Simulation summary

We ran r2SCAN+rVV10 on P42/nmc tetragonal ZrO$_{2}$, Tb on 6.25% of cation sites, compensating O vacancies on 1.56% of O sites (stress-free, one quasi-random Zr30Tb2O63 cell) and found that its average transverse effective charge Z*$_{T}$ of Tb is 4.05 e, its average transverse effective charge Z*$_{T}$ of Zr is 5.43 e and its average transverse effective charge Z*$_{T}$ of O is -2.71 e.